First-principles data

rVV10 predicts that TaWMo3S10 (Cm) has a volume of 19 Å³/atom.
r2SCAN predicts that Sn substituting for In (site 2 of 2) in In2GaAl3P6 (Pm) (1 in 4) has a lattice constant a of 6.928 Å, a lattice constant b of 3.965 Å, a lattice constant c of 9.689 Å, a mean distance from the doped site to its 4 nearest neighbours of 2.561 Å and a change in volume per atom of 0.343 %.